Computed values

Crystal; Space group; Case; Functional; Remark; Result
hydroxylated monoclinic ZrO2(-111) surface (4.5 bridging OH/nm²); -; C atom (bonded to O, and to Zr of the surface) of intact adsorbed CO, 0.75 nm⁻² coverage; r2SCAN ΔSCF on r2SCAN+rVV10 geometries; "its lab check passed, but had no case like this; less sure, as electrons probably drifted into a level that the hole pulls down"; C 1s BE (vs. E_vac of the adsorbate-free surface, one-point calibration to experiment) 293.19 eV
[Fe(C3H2O4)(OH)(H2O)2]⁻(aq); -; "trigonal bipyramidal, quintet, ligand bound by 2 carboxyl O; ligand, in any protonation state: malonate"; ωB97M-V/SMD//B3LYP-D4 with no outer waters; -; "HOMO level -8.001 eV; E_LUMO (possibly a diffuse state) 0.698 eV; gas-to-solution transfer energy (continuum solvent model) -386.8 kJ mol⁻¹; dipole moment relative to the centre of mass 14.59 D"
GaN; -; Fe_{Ga}–V_{Ga}, ground-state configuration in each charge state; DD-r2SCAN; "the spin is unsure; not checked against measurements"; "lowest eigenvalue of the elastic dipole tensor in charge state 0 (positive for lattice expansion) 4.1 eV; median of the three elastic dipole tensor eigenvalues for the defect with charge 0 (positive when the crystal tends to expand) 5.0 eV; maximum eigenvalue of the elastic dipole tensor P_ij for q = 0 (positive = expansive) 5.9 eV"
dissociation of adsorbed NH into adsorbed H and N on Rh(100); -; -; RPBE//rev-vdW-DF2; -; activation barrier relative to the adsorbed reactant 1.39 eV
Nb on Ta's site in amorphous Ta4N; -; mean over sites; r²SCAN; "not checked against measurements; a learned potential made the glass; sites were chosen for an easy hop of the host's atom"; "binding energy to a neighboring Ta vacancy (positive = attractive) 0.06 eV; migration barrier into a neighboring Ta vacancy 0.64 eV; Q − Q_self for the vacancy hop, with Ta as the self-diffusing atom (barrier difference less binding) -0.20 eV"
OH/H-terminated Si0.5Ge0.5(100) (OH on Si and H on Ge of each dimer, alternating sides along the row); -; "F atom (bonded to Si of the surface; F-surface Si 1.63 Å) of reacted SF6 (split into F4S (with no bond to the surface) and 2 × F (on Si)), 0.82 nm⁻² coverage"; PBEsol ΔSCF on r2SCAN+rVV10 geometries; "its lab check passed, but had no case like this; one random arrangement of the alloy; other products may be lower"; F 1s BE (vs. E_vac of the adsorbate-free surface, one-point calibration to experiment) 690.13 eV
tetragonal Ru2Al3; I4/mmm; Rh diffusion by exchange with a vacancy, Ru sublattice, paired with V_Ru, rich limits at the elemental references or the onset of spontaneous vacancy formation, other compounds not considered; RPBE on r2SCAN geometries; "the same calculation in r2SCAN missed its lab check; an upper bound; diffusion in real samples may be far faster"; "activation energy for diffusion including vacancy formation in the ruthenium-rich limit 5.25 eV; activation energy for diffusion including vacancy formation in the aluminum-rich limit 3.57 eV"
cyclo[C(CHCH)CCCHCH]* to CHCHCCHCHCC* over Al-terminated NiAl(100); -; -; rev-vdW-DF2; not checked against measurements; reaction energy with each species adsorbed separately 0.37 eV
tetragonal TaP; I41md; freestanding [100]-oriented nanowire, 2.05 nm in diameter,, Ta35P35 per period, 70 atoms in total; r²SCAN; "this method missed its lab check on elements' work functions; partly reconstructed from the ideal cut; magnetic here, unlike the bulk, perhaps spuriously"; WF 4.15 eV
hydroxylated α-Al2O3(0001) slab carrying 15.3 bridging OH groups per square nanometer of surface; -; "O atom (in C4H10AlO4; bonded to 2 O) of the adsorbed product of the step O-AlMe(OiPr)* + O3 → O-AlMe(OCMe2-OOOH)* (earlier: AlMe2(OiPr) monomer binds at O-H and loses Me as CH4), 0.73 nm⁻² coverage"; r2SCAN on r2SCAN+rVV10 geometries; "the product may have lower forms; less sure, as electrons probably drifted into a level that the hole pulls down"; "q_Bader(O) with the core hole (hole charge included) 0.02 e; increase in the adsorbate's Bader electron population with the core hole (an overestimate of the charge transfer) 0.15"
Os at the coincidence interface of Cu(111) with β-Si3N4(0001); -; one solute atom per 0.50 nm², matched at 9:1 surface cells, rotated by 0°, Si3N4 strained by -0.3% and -0.3%; RPBE; "the same calculation in r2SCAN missed its lab check; an idealized interface, with no sites tried inside the Si3N4; the conductor would break within itself first; the fracture surfaces are metastable; includes a transfer of charge that parted faces wouldn't have"; Rice-Wang change in cleavage work per impurity atom (negative when embrittling), impurity left on the Si3N4 side of the cleaved interface 1.71 eV
platinum thermal ALD on the Pt(111) surface by alternating Pt(CH3)2(CO)2 and HCOOH pulses; -; doses: 10 Pa for 2 s then 100 Pa for 10 s, with 5 s purges; a mean-field microkinetic model on r2SCAN+rVV10//rev-vdW-DF2 (worse than guessing on published processes); "this model missed its lab check; the model has no sink for the precursor's carbon, so any that stays limits growth; saturation is unsure, as dense layers rebuild the surface; no growth of Pt, with solid C favoured; that may be false, as this functional puts deposition too far uphill"; "net areal density of Pt atoms added per cycle at 100 °C 0.00 atoms/nm²; net areal density of Pt atoms added per cycle at 200 °C 0.00 atoms/nm²; net areal density of Pt atoms added per cycle at 300 °C 0.00 atoms/nm²; net areal density of Pt atoms added per cycle at 400 °C 0.00 atoms/nm²"
Sn-substituted ZrO2 with the tetragonal P42/nmc structure and an Sn cation fraction of 6.25%; -; in-plane lattice fixed to the polar phase's (001) plane at -2% biaxial strain, most stable orientation of this phase, one Zr30Sn2O64 special quasirandom structure; r2SCAN+rVV10; not checked against measurements; "smallest of the three pseudocubic lattice parameters 4.956 Å; intermediate-length cell edge in the pseudocubic setting 5.170 Å; longest pseudocubic lattice parameter 5.240 Å"
clean β-Si3N4(0001) surface; -; "N atom (bonded to 2 C and Ta; one of 3 alike) of intact adsorbed Ta(NMe2)5, 0.67 nm⁻² coverage"; PBEsol ΔSCF on r2SCAN+rVV10 geometries; "its lab check passed, but had no case like this; the surface is metastable, as it has a lower form; at best metastable, as a reacted form is lower"; "N 1s BE (vs. E_vac of the adsorbate-free surface, one-point calibration to experiment) 404.28 eV; N 1s BE shift from the substrate signal 1.46 eV"
A-La2O3; -; Al_{La}–H_{i}, defect charge of +1; r²SCAN; such values missed their lab check; initial-state E_B(defective) − E_B(pristine) for O 1s, averaged over 2 atoms 3.7 Å from the defect center 0.10 eV
HfO2(-111) (monoclinic, hydroxylated, terminal OH 2.3/nm², bridging OH 2.3/nm²); -; band of the Ta-Cl stretch of Cl bonded to Ta (one mode per cell) at the reacting site after the step O-H* + TaCl5 → O-TaCl4* + HCl, slab model with a cell area of 1.3 nm²; PBEsol; "not checked against measurements; the product may have lower forms"; I_IR per cell (E ⊥ surface) 36 km/mol
MgO; -; Sc_{Mg}–V_{Mg}, charge +2, spin 3/2, about C2v symmetry, nucleus: Mg with 6 O at 2.03 to 2.20 Å, 4.78 Å from the atom with the most spin, mean of 2 alike; DD-PBE0 on HSE06 geometries; -; "e²qQ/h for ²⁵Mg 4.06 MHz; Voronoi spin population of the atom 0.005 electrons"
Ge(111), with one H on each top Ge atom; -; ordered monolayer of the alkyne C20H38 (Ge-H* + R-C≡CH → Ge-CH=CHR*, R = octadecyl), 3.61 molecules per nm², 1 per cell; rev-vdW-DF2; not checked against measurements; "reaction energy per molecule relative to the uncoated surface and gas-phase molecules (negative = favorable) -3.40 eV; reaction energy per unit area relative to the uncoated surface and gas-phase molecules (negative = favorable) -12.3 eV/nm²"
Mo(110) (clean); -; band of the symmetric Si-F stretch of F bonded to Mo and Si (one mode per cell) at the reacting site before the step F* + SiF3* → SiF4 (earlier: SiF4 dissociates at its bond to F), slab model with a cell area of 1.1 nm²; rev-vdW-DF2; -; average length of the stretching bonds 1.691 Å
amorphous WO3; -; reaction W-O + H2S → W-SH + H-O of one molecule with one W-O bond, at one 1.7 Å bond picked for a low transition state, with the attacked W bonded to 4 O, and the leaving O to 1 W, in the product; r2SCAN+rVV10; "a learned potential made the glass; other bonds change too; its cells are open ones, with large voids; the attacked bond doesn't fully break"; "Bader charge on the attacked W atom 2.95 e; partial charge (Bader) on the leaving O -1.10 e; AIM charge on the sulfur atom from the reactant molecule -0.36 e; Bader charge on the transferred H atom 0.68 e"
the gas-phase oxidative addition Rh(CH2CHCH2)(CO)2 + SiH4 → RhH(CH2CHCH2)(SiH3)(CO)2; -; -; ωB97M-V//ωB97X-D3(BJ); this method missed its lab check on transition metals' reaction enthalpies; "ΔH of reaction at 298 K -18.3 kJ mol⁻¹; free enthalpy of reaction Δ_rG at 100 °C and 1 bar 34.9 kJ mol⁻¹; free enthalpy of reaction Δ_rG at 200 °C and 1 bar 49.4 kJ mol⁻¹; free enthalpy of reaction Δ_rG at 300 °C and 1 bar 63.6 kJ mol⁻¹; free enthalpy of reaction Δ_rG at 400 °C and 1 bar 77.7 kJ mol⁻¹"
Ir(111) with a terrace F coverage of 8.8 nm⁻²; -; etch step *IrF5 + *F → IrF6(g) (the Ir is an adatom, and takes F from the terrace), in-plane supercell area: 1.02 nm2; rev-vdW-DF2//r2SCAN+rVV10; "not checked against measurements; a lower path may exist; a structure isn't fully relaxed; its electronic state is in doubt; the path was followed in a higher electronic state"; "energy barrier 1.45 eV; energy barrier of the back reaction from the adsorbed products 0.87 eV"
interstitial O near the a-HfO2/a-In2O3 interface; -; interface 1, 0.0 Å into a-HfO2, bonds to 1 Hf + 2 O (q = +2) and to 2 Hf + 1 In (q = -2); HSE06; one site in one model; "net magnetic moment (spin only) in charge state -1 1 μB; shortest bond length of the O atom, to Hf, charge state -1 2.074 Å; IAO atomic charge of O for the defect in charge state -1 -0.63 e; Hirshfeld spin on the main spin-bearing atom, O, q = -1 0.48 μB"
Cu/B/Cu sandwich with fcc (111) leads and an B coverage of 12 atoms/nm²; -; bottom-to-top order, close-packed directions parallel, both leads aligned; r²SCAN; "an idealized interface; a lower structure may exist"; "mean net Bader charge on interlayer B -0.22 e; closest B-Cu approach 2.05 Å"